diamond cubic Si (Fd-3m), Sn on Si's site next to interstitial N, charge +1, Cs symmetry, local vibrational mode: the highest of 3 | RPBE at r2SCAN's lattice (remark: the structure may be metastable in r2SCAN) | harmonic mode frequency ω (64-site supercell, Brillouin zone sampled at one point): 925 1/cm
alpha-quartz SiO2 (P3221), N on O's site, charge +1, C1 symmetry, local vibrational mode: the only one, an asymmetric Si-N-Si stretch, in a phonon gap | PBEsol at r2SCAN's lattice (remark: its lab check passed, but had no case like this; may lie within the host's longitudinal optical band) | harmonic frequency: 947 1/cm